At the optB88-vdW//rev-vdW-DF2 level, Co(CH2CHCH)* dissociation to Co* + CH2CHCH* over Al/Co-terminated CoAl(110) (remark: the same calculation in rev-vdW-DF2 missed its lab check; the program warned about an electronic state) shows an activation barrier from the adsorbed reactant of 0.33 eV.

According to optB88-vdW//rev-vdW-DF2, the reaction MoHCp(CO)* → MoCp(CO)* + H* on Mo(110) (remark: the same calculation in rev-vdW-DF2 missed its lab check) has an activation barrier from the adsorbed reactant of 0.40 eV.

According to r2SCAN+rVV10//rev-vdW-DF2, the decomposition of surface-bound Al(CH3)I to surface-bound AlI and CH3 on aluminum-terminated Al3Ti(110) (remark: the same calculation in rev-vdW-DF2 missed its lab check; the top lies below the separated reactants or products) has an activation barrier from the adsorbed reactant of 0.47 eV.

According to r2SCAN+rVV10//rev-vdW-DF2, the reaction Mo((CH3)3CN)2(N(CH3)2)* → Mo((CH3)3CN)(N(CH3)2)* + (CH3)3CN* on Si-terminated Mo3Si(110) (remark: the same calculation in rev-vdW-DF2 missed its lab check) has an activation barrier from the adsorbed reactant of 0.91 eV.

According to r2SCAN+rVV10//rev-vdW-DF2, the reaction Rh(CH2CHCH2)3* → Rh(CH2CHCH2)2(CH2CHCH)* + H* on Rh(111) precovered with 5.1 O per nm² (1.57 nm² cell) (remark: the same calculation in rev-vdW-DF2 missed its lab check on clean surfaces' barriers; the slab's lower magnetic state isn't used) has an activation barrier from the adsorbed reactant of 0.76 eV and an energy of the transition state less that on the clean surface, both relative to the gas of 0.12 eV.

At the RPBE//rev-vdW-DF2 level, the decomposition of chemisorbed or physisorbed CNH to surface-bound CN and H on Ni/Si-terminated NiSi(111) shows an activation barrier from the adsorbed reactant of 1.20 eV.

According to optB88-vdW//rev-vdW-DF2, RuCl(CO)* → RuCl* + CO* on Ru(0001) (remark: the same calculation in rev-vdW-DF2 missed its lab check) has an activation barrier from the adsorbed reactant of 0.51 eV.

According to optB88-vdW//rev-vdW-DF2, the reaction Mo((CH3)3CN)(N(CH3)2)* → Mo(N(CH3)2)* + (CH3)3CN* on Si-terminated hexagonal MoSi2(10-11) (remark: the same calculation in rev-vdW-DF2 missed its lab check; the saddle has no imaginary mode on a rigid slab) has an activation barrier from the adsorbed reactant of 0.20 eV.

According to RPBE//rev-vdW-DF2, the reaction SiH3F* → SiH3* + F* on Si-terminated NbSi2(10-12) has an activation barrier from the adsorbed reactant of 0.62 eV and an energy of the transition state relative to the gas-phase reactant of 0.28 eV.

At the rev-vdW-DF2 level, the reaction TiH(NH)F* → TiH(NH)* + F* on N/Ti-terminated TiN(100) (remark: this method missed its lab check) shows an activation barrier from the adsorbed reactant of 1.83 eV.

At the RPBE//rev-vdW-DF2 level, the cyclo[C(CHCH3)CCCHCH](a) → cyclo[C(CHCH2)CCCHCH](a) + H(a) step on a NiSi2(111) slab with Si termination shows an activation barrier from the adsorbed reactant of 0.99 eV.

According to RPBE//rev-vdW-DF2, OH* dissociation to H* and O* on the Co/Si-terminated CoSi(100) surface has an activation barrier from the adsorbed reactant of 1.21 eV.

According to r2SCAN+rVV10//rev-vdW-DF2, WCl2_ads → WCl_ads + Cl_ads on silicon-terminated tetragonal WSi2(112) (remark: the same calculation in rev-vdW-DF2 missed its lab check) has an activation barrier from the adsorbed reactant of 0.02 eV.

At the rev-vdW-DF2 level, the reaction Ti(CH3)Cl3* → TiCl3* + CH3* on Al-terminated γ-TiAl(110) (remark: this method missed its lab check) shows an activation barrier from the adsorbed reactant of 0.70 eV and an energy of the transition state relative to the gas-phase reactant of -1.66 eV.

According to r2SCAN+rVV10//rev-vdW-DF2, CH3C* → CH3* + C* on Ni(111) (remark: the same calculation in rev-vdW-DF2 missed its lab check) has an activation barrier from the adsorbed reactant of 1.93 eV.

According to rev-vdW-DF2, SiCl3I(ads) → SiCl2I(ads) + Cl(ads) on Si-terminated TaSi2(10-12) (remark: this method missed its lab check) has an activation barrier from the adsorbed reactant of 0.41 eV and an energy of the transition state relative to the gas-phase reactant of -0.08 eV.

At the optB88-vdW//rev-vdW-DF2 level, SiClI3* ⟶ SiClI2* + I* at the Ni-terminated (100) facet of δ-phase Ni2Si (lattice constants b < a < c) (remark: the same calculation in rev-vdW-DF2 missed its lab check; the saddle has no imaginary mode on a rigid slab; the barrier may be too low, as DFT didn't follow the whole path; the saddle is mainly another motion than the bond's breaking) shows an activation barrier from the adsorbed reactant of 0.04 eV and an energy of the transition state relative to the gas-phase reactant of -1.90 eV.

At the optB88-vdW//rev-vdW-DF2 level, the decomposition of adsorbed CH2CCH to adsorbed CHCCH and adsorbed H on the nitrogen-terminated (10-11) face of ε-TaN (remark: the same calculation in rev-vdW-DF2 missed its lab check) shows an activation barrier from the adsorbed reactant of 1.74 eV.

At the RPBE//rev-vdW-DF2 level, the reaction Al(N(CH3)2)(CH3)* → Al(N(CH3)2)* + CH3* on Al/Sc-terminated Al3Sc(111) shows an activation barrier from the adsorbed reactant of 1.19 eV.

At the rev-vdW-DF2 level, the elementary step NCCN* + * → CCN* + N* on Ir(211) (remark: this method missed its lab check) shows an activation barrier from the adsorbed reactant of 0.55 eV.

At the RPBE//rev-vdW-DF2 level, the reaction cyclo[CCHCH(O)CH2CH2CH]* → cyclo[CCCH2CH2CH(O)CH]* + H* on W(110) shows an activation barrier from the adsorbed reactant of 0.35 eV.

According to RPBE//rev-vdW-DF2, CH3C(CH3)NCCH2(ads) → CH3C(CH2)NCCH2(ads) + H(ads) on Si-terminated CoSi2(111) has an activation barrier from the adsorbed reactant of 0.88 eV.

According to rev-vdW-DF2, the decomposition of chemisorbed or physisorbed CH3CH(CH2)CH3 to surface-bound CH3CH(CH)CH3 and H on Al/Ni-terminated NiAl(110) (remark: this method missed its lab check) has an activation barrier from the adsorbed reactant of 0.74 eV.

According to rev-vdW-DF2, CH2OH(a) → CHOH(a) + H(a) on the (110) face of CsCl-prototype RuSi terminated by both Ru and Si (remark: this method missed its lab check) has an activation barrier from the adsorbed reactant of 0.66 eV.